First-principles data

Within DFT (r2SCAN), Zr4NiSi (P4/mcc) is found to have an enthalpy of formation of -0.53 eV atom⁻¹.
Within DFT (r2SCAN), Ca4CuIn12 (Im-3m) is found to have an enthalpy of formation of -0.38 eV atom⁻¹.
Pm(CN2)Cl (P21/m) was studied in DFT (r2SCAN), where its enthalpy of formation equals -1.40 eV atom⁻¹.
Within DFT (r2SCAN), Mg2Ir2B (Immm) is found to have an enthalpy of formation of -0.57 eV atom⁻¹.
Within r2SCAN+rVV10, Rb2PrUS4 (P2/m) is found to have an enthalpy of formation of -1.94 eV atom⁻¹.
MnPd4Au (Cmmm) was studied in DFT (r2SCAN), where its enthalpy of formation equals -0.28 eV atom⁻¹.
BaAu4In4 (P42/nmc) was studied in DFT (r2SCAN), where its enthalpy of formation equals -0.50 eV atom⁻¹.
Within DFT (r2SCAN), Sr2Ir4ZnSb3 (P-4m2) is found to have an enthalpy of formation of -0.56 eV atom⁻¹.
ZrAu2 (P6/mmm) was studied in DFT (r2SCAN), where its enthalpy of formation equals -0.57 eV atom⁻¹.
Nb8Ni2PdSb4 (I-42m) was studied in DFT (r2SCAN), where its enthalpy of formation equals -0.34 eV atom⁻¹.
Within DFT (r2SCAN), InNb(PO4)2 (C2/m) is found to have an enthalpy of formation of -2.35 eV atom⁻¹.
Within DFT (r2SCAN), HfZrSnC (P63mc) is found to have an enthalpy of formation of -0.86 eV atom⁻¹.
La6YIn5 (Cmmm) was studied in DFT (r2SCAN), where its enthalpy of formation equals -0.52 eV atom⁻¹.
Within DFT (r2SCAN), TlIn2F4 (P1) is found to have an enthalpy of formation of -2.13 eV atom⁻¹.
C11H16O2 (P21) was studied in r2SCAN+rVV10, where its enthalpy of formation equals -0.20 eV atom⁻¹.
Hf2AlSn3 (Amm2) was studied in DFT (r2SCAN), where its enthalpy of formation equals -0.28 eV atom⁻¹.
Within r2SCAN+rVV10, Tl2Pb(TeO3)2 (R-3m) is found to have an enthalpy of formation of -1.05 eV atom⁻¹.
SrEuTiO4 (I4mm) was studied in DFT (r2SCAN), where its enthalpy of formation equals -3.35 eV atom⁻¹.
HoYCBr2 (P3m1) was studied in r2SCAN+rVV10, where its enthalpy of formation equals -1.57 eV atom⁻¹.
Li8P2Se (Immm) was studied in DFT (r2SCAN), where its enthalpy of formation equals -0.93 eV atom⁻¹.
ScHfCu4 (F-43m) was studied in DFT (r2SCAN), where its enthalpy of formation equals -0.13 eV atom⁻¹.
CeCuNpS4 (P21/m) was studied in DFT (r2SCAN), where its enthalpy of formation equals -1.71 eV atom⁻¹.
C2H20CdN6O12S2 (P-1) was studied in r2SCAN+rVV10, where its enthalpy of formation equals -0.89 eV atom⁻¹.
Within DFT (r2SCAN), BaAlRuO6 (P312) is found to have an enthalpy of formation of -2.04 eV atom⁻¹.
Within r2SCAN+rVV10, CsKCa2As2 (P4mm) is found to have an enthalpy of formation of -1.04 eV atom⁻¹.
Within DFT (r2SCAN), MnCo4Ni8 (C2/m) is found to have an enthalpy of formation of -0.02 eV atom⁻¹.
GdUTe4 (Imm2) was studied in r2SCAN+rVV10, where its enthalpy of formation equals -1.23 eV atom⁻¹.
Within DFT (r2SCAN), Pb4ZnTiNb2O12 (Pm) is found to have an enthalpy of formation of -2.21 eV atom⁻¹.
Within r2SCAN+rVV10, PuSeI (Pmmn) is found to have an enthalpy of formation of -1.66 eV atom⁻¹.
ordered K0.4Na0.6I (C2/m) was studied in r2SCAN+rVV10, where its enthalpy of formation equals -1.53 eV atom⁻¹.
Within r2SCAN+rVV10, KBaHgBi (F-43m) is found to have an enthalpy of formation of -0.76 eV atom⁻¹.
Within r2SCAN+U, RaSrMnWO6 (F-43m) is found to have an enthalpy of formation of -2.72 eV atom⁻¹.